First-principles data

crystal	symmetry	system	method	remark	result
the gas-phase dissociative electron attachment e⁻ + SiHClBr → SiClBr + H⁻	-	-	ωB97M-V//ωB97X-D3(BJ)	not checked against measurements	thermochemical threshold energy at 0 K 1.10 eV
layered hexagonal (held flat) AlN with Cr on 8.33% of the cation sites	-	stress-free, one quasi-random Al44Cr4N48 cell	r²SCAN+rVV10	the same calculation in HSE06 missed its lab check	calculated band gap (counting any defect levels) 0.90 eV
oxidation of the Si–Si bond in the silicon cluster model Si(OH)2F–SiH3 by aqueous peracetic acid	-	extra explicit H2O: 3, etchant: 1 mol/L, reaction type: multistep oxidation	LC-ωPBE-D3(BJ)/SMD//B3LYP-D4	this method missed its lab check; the change with temperature is unreliable	log10 of the Eyring rate per bond in s⁻¹ (80 °C, 1 mol/L of etchant) -1.1
adatom of silicon on the Si-terminated (10-10) facet of NbSi2 (C40)	-	most stable of the surface-atom displacements tried in the original surface cell	RPBE	the same calculation in r2SCAN missed its lab check on pure metals' adatoms	migration barrier (along [010]) 0.86 eV; activation energy of diffusion, formation plus migration (along [010], stoichiometric crystal at 300 °C) 1.05 eV; migration barrier (across [010]) 0.86 eV; activation energy of diffusion, formation plus migration (across [010], stoichiometric crystal at 300 °C) 1.04 eV
aqueous cleavage of the Sn-O bond of Sn(CH3)(OH)2-OSn(OH)2CH3 (a cluster model of a tin-oxo resist) by HO2⁻ (keeping its O-O bond)	-	3 added explicit waters, c(etchant) = 1 mol/L, via initial addition of the new group to the metal	PBE0-D3(BJ)/SMD//B3LYP-D4	this method missed its lab check; the change with temperature is unreliable; rough, as its top isn't a saddle; the metal has fewer neighbors than in many solids, so may react far more easily than its film; the metal may hold too few waters; ωB97M-V's barriers on metals are below measured ones; forms with a further bridge, which can be much lower, were left out	log10 of the Eyring rate per bond in s⁻¹ (80 °C, 1 mol/L of etchant) 8.3
Si(001)-(2×1):H surface	-	band of the bend of SiH bonded to three Si (the higher in wavenumber of 2 such; one mode per cell) at the reacting site after the step BH3(g) + H* → BH2* + H2(g) (at a surface Ge atom next to Si), computational cell 2.4 nm² in area	rev-vdW-DF2	the product may have lower forms	harmonic wavenumber 667 cm-1
ferroelectric LiNbO3	R3c	Ti on Li's site	DD-RSH-CAM	-	distance from the Ti atom to its nearest neighbour, O (charge +3) 1.90 Å; displacement of the Ti atom from the lattice site (charge +3) 0.10 Å; distance from the Ti atom to its nearest neighbour, O (charge +2) 2.03 Å; displacement of the Ti atom from the lattice site (charge +2) 0.13 Å; distance from the Ti atom to its nearest neighbour, O (charge +1) 1.98 Å; displacement of the Ti atom from the lattice site (charge +1) 0.18 Å
a free-standing (001) film of 6 cation layers cut from antipolar orthorhombic (Pbca) Hf0.5Zr0.5O2	-	indexed on a 10.0 × 5.2 × 5.1 Å cell, Hf and Zr in alternate planes, in-plane lattice relaxed, with areas as cut, bare	r²SCAN+rVV10	not checked against measurements	mean cation Bader charge in cation layer 1 (counted from the surface, mean of both faces) 2.58 e; mean cation Bader charge in cation layer 2 (counted from the surface, mean of both faces) 2.66 e; mean cation Bader charge in cation layer 3 (counted from the surface, mean of both faces) 2.67 e
CH2NH(ads) → CH2N(ads) + H(ads) on the Mo(110) surface	-	-	harmonic transition-state theory on optB88-vdW//rev-vdW-DF2	the same calculation in rev-vdW-DF2 missed its lab check on barriers	log10 of the forward rate constant in s⁻¹ (200 °C) 4.2; log10 of the forward rate constant in s⁻¹ (300 °C) 5.8; log10 of the forward rate constant in s⁻¹ (400 °C) 7.0; log10 of the backward rate constant in s⁻¹ (300 °C, per site at unit coverages) -0.7; log10 of the reaction probability per collision from the gas (300 °C) 0.0
gas-phase dissociative ionization e⁻ + n-C3F7I → CF2ICF2⁺ + CF3 + 2 e⁻	-	parent molecule: heptafluoro-1-iodopropane	PBE0-D3(BJ)//ωB97X-D3(BJ)	-	thermochemical threshold energy at 0 K 12.02 eV
Zn(C2H5)F(ads) → Zn(C2H5)(ads) + F(ads) on the W(110) surface	-	-	optB88-vdW//rev-vdW-DF2	the same calculation in rev-vdW-DF2 missed its lab check; no saddle, as the path falls straight to the products; the top lies below the separated reactants or products	energy of the proposed path's top relative to the gas-phase reactant -2.16 eV
O vacancy occupied by a single H atom in a-In2O3	-	at EF = E_CBM, against ½O2 and ½H2	HSE06 (relaxed in HSE06)	a learned potential made the glass; not checked against measurements	standard deviation over sites of the formation energy (charge +1) 0.31 eV
unsupported AlN(100) film (NaCl structure, Fm-3m, 4 cation layers)	-	unpassivated	HSE06 on r²SCAN+rVV10 geometries	not checked against measurements; the k-mesh can miss a band edge	electron affinity (from the bulk band edge, mean of both faces) -0.86 eV
MgIn3	Pm-3m	-	RPBE	not checked against measurements	electron-phonon coupling constant λ 0.634; transport electron-phonon coupling constant λ_tr 0.550; logarithmic average phonon energy ω_log 7.00 meV
aqueous-phase reaction of HF2⁻ and NH4⁺ with the silicon cluster model Si(SiH3)2(OH)-SiH3 that breaks the Si–Si bond	-	3 additional explicit water molecules, 1 M preassociated etchant, associative pathway	ωB97M-V/C-PCM//B3LYP-D4	this method missed its lab check; the change with temperature is unreliable	log10 of the Eyring rate per bond in s⁻¹ (80 °C, 1 mol/L of preassociated etchant) -1.7
supported Fe_5 cluster on a single layer of WSe2	-	unreacted with the surface	rev-vdW-DF2	the same calculation in r2SCAN+rVV10 missed its lab check	energy of the heaped or upright form less the flat-lying form -0.98 eV
wurtzite ZnO	P63mc	N on O's site next to a vacancy of Zn, charge 0, spin 1/2, about C1 symmetry, nucleus: Zn with 4 O at 1.93 to 2.07 Å, 2.9 Å from the atom with the most spin	HSE06	this charge is never the stable one; the isotropic part lacks core polarization	principal ⁶⁷Zn hyperfine value (smallest in size) 0.75 MHz; principal ⁶⁷Zn hyperfine value (middle in size) 1.08 MHz; principal ⁶⁷Zn hyperfine value (largest in size) 2.50 MHz
hcp lead	P63/mmc	after r2SCAN structural relaxation	PBEsol + Boltzmann transport with a constant mean free path	the same calculation in r2SCAN missed its lab check; a component's sign depends on the scattering that is assumed	ordinary weak-field Hall coefficient at 295 K (negative if electron-like) (field along a) 0.101 ×10⁻¹⁰ m³/C; ordinary weak-field Hall coefficient at 295 K (negative if electron-like) (field along c) 0.853 ×10⁻¹⁰ m³/C; ordinary weak-field Hall coefficient at 295 K (negative if electron-like) (averaged over directions) 0.352 ×10⁻¹⁰ m³/C
Ni-substituted m-phase Hf0.5Zr0.5O2 (P21/c) with a Ni cation fraction of 9.38% and a compensating O-vacancy fraction of 4.69%	-	fully relaxed, single Zr15Hf14Ni3O61 SQS	r2SCAN	not checked against measurements	energy relative to the polar Pca21 phase -44.5 meV per formula unit
fcc Ir(111)/TiN(111)/fcc Ir(111) junction with 7 atomic layers of Ti-terminated rock-salt TiN	-	stack listed bottom to top, 16:13:16 surface unit cells, maximum strain 0.5%, twist between close-packed rows of successive crystals 14° then 14°, leads twinned	PBEsol	the same calculation in r2SCAN missed its lab check; an idealized interface	work of adhesion (between the TiN and the upper Ir) 5.88 J/m²
amorphous In-Ga-Zn oxide (In:Ga:Zn = 1:1:2)	-	Ga atom (bonded to 4 O at 1.82 to 1.88 Å), defect-free, quenched sample 4	HSE06 on r²SCAN geometries	such values missed their lab check; a learned potential made the glass	quadrupole coupling C_Q of ⁷¹Ga -14.9 MHz
amorphous In-Zn-O with In:Zn = 1:3	-	O atom (bonded to 2 In and 2 Zn; 3.14 Å from the defect) at interstitial H (charge +1; as a hydroxyl; nearest metals Zn at 2.5 Å, Zn at 2.5 Å, Zn at 2.6 Å, Zn at 2.6 Å and Zn at 2.6 Å)	HSE06 on r²SCAN geometries	such values missed their lab check; a learned potential made the glass; includes a lasting rearrangement of the glass	quadrupole coupling C_Q of ¹⁷O 1.64 MHz
copper	Fm-3m	cleavage along a (111) plane doped with Ru at Cu sites, 1 Ru per 4 primitive in-plane unit cells (planar density 4.52 × 10¹⁴ cm⁻²), electrically neutral cell, fracture plane between layers initially 2.06 Å apart	r2SCAN	this method missed its lab check	change in the relaxed work of separation per Ru atom (its segregation energy from the crystal to the new surface, negative if it embrittles) 0.34 eV; relative change in the relaxed work of separation (from the pure crystal's) 7.9 %
SiGe (F-43m) with Ga on 3.12% of the Ge sites (7.3×10²⁰ cm⁻³)	-	ordered alloy, periodic array of neutral dopants, at the undoped r2SCAN lattice, site symmetry -43m	r2SCAN	not checked against measurements	mean nearest-neighbor distance of Ga 2.383 Å; displacement of Ga from the lattice site 0.00 Å; mean nearest-neighbor distance of the replaced atom in the undoped host 2.402 Å
Hf(NEt2)4 adsorbed on hydroxylated monoclinic HfO2(-111), with 2.3 terminal OH and 2.3 bridging OH per nm²	-	coverage 0.57 per nm², intact	r²SCAN+rVV10	not checked against measurements; at best metastable, as a reacted form is lower in r2SCAN+rVV10	adsorption energy (negative if bound) -1.74 eV
bare Cu(111) surface versus a methylated amorphous SiO2 surface used to model SiOCH, with 2.8 Si-CH3 and 1.4 OH per nm²	-	initial uptake of triethylaluminium after the inhibitor (dimethylamino)trimethylsilane (100 Pa; a layer with a one-molecule gap in each cell wherever it stays, which leaves SiOCH with none), partial pressure of the precursor: 10 Pa	transition-state theory on r²SCAN+rVV10 (no better than guessing on published processes)	this method missed its lab check on sticking probabilities; first steps on ideal surfaces, not a film's selectivity; one patch of a glass that a learned potential made; the slab may have a lower form; this approach missed its lab check on selectivity; uptake on Cu(111) may be too high	log10 of the uptake rate on Cu(111) over that on SiOCH (150 °C) 0.0; log10 of the uptake rate on Cu(111) over that on SiOCH (250 °C) -0.1; log10 of the uptake rate on Cu(111) over that on SiOCH (350 °C) -0.3
I–Hf pair (neutral atoms, isolated)	-	most stable electronic state found, E = 0 for the dissociated atoms	scalar-relativistic ωB97M-V	not checked against measurements	interaction energy (0.9 Å apart) 462.7 eV; interaction energy (1 Å apart) 298.5 eV
amorphous phase of In-Ga-Zn-O with 3:1:1 cation stoichiometry	-	O atom (bonded to 3 In and 1 Ga; 3.45 Å from the defect) at an O vacancy (charge 0; the missing O was bonded to 2 In and 2 Zn; nearest metals In at 1.8 Å, Zn at 2.0 Å, Zn at 2.1 Å, In at 2.4 Å and Zn at 3.2 Å)	HSE06 on r²SCAN geometries	such values missed their lab check; a learned potential made the glass	quadrupole coupling C_Q of ¹⁷O -1.72 MHz
single H atom bound to the Si-terminated tetragonal MoSi2(112) slab already carrying 7.3 O adatoms per nm²	-	slab area 1.24 × 10⁻¹⁴ cm² per cell	rev-vdW-DF2	the surface itself rearranges; the layer rearranges into a lower form than its reference; the layer has a lower arrangement that the search missed; may include a further rebuilding of the surface	net Bader charge on the adsorbate -0.62 e; work function change on adsorption -0.10 eV; highest harmonic wavenumber of the adsorbate 1975 cm-1
the reaction CH3CH(CH3)OH* → CH3CH(CH3)O* + H* on Ir(111) precovered with 11.6 F per nm²	-	1.03 nm² cell	harmonic transition-state theory on rev-vdW-DF2	this method missed its lab check on clean surfaces' barriers; may be too fast, as any rise to the separated fragments isn't counted	log10 of the forward rate constant in s⁻¹ (200 °C) 0.4; log10 of the forward rate constant in s⁻¹ (300 °C) 2.6; log10 of the forward rate constant in s⁻¹ (400 °C) 4.2
aqueous conversion of [Pb(C3H4N2)(H2O)4]²⁺ (roughly square pyramidal, singlet, ligand bound by 1 ring N, protonated at ring N) to [Pb(C3H4N2)(H2O)2]²⁺ (trigonal pyramidal, singlet, ligand bound by 1 ring N, protonated at ring N)	-	balanced by liquid water; ligand, in any protonation state: pyrazole	PBE0-D3(BJ)/SMD//B3LYP-D4 with no outer waters	not checked against measurements	standard Gibbs energy change at 25 °C -3.7 kJ/mol
gas-phase dissociative electron attachment e⁻ + NEt → H2CN⁻ + CH3	-	parent molecule: ethylnitrene	ωB97M-V//ωB97X-D3(BJ)	not checked against measurements	thermochemical threshold energy at 0 K 0.48 eV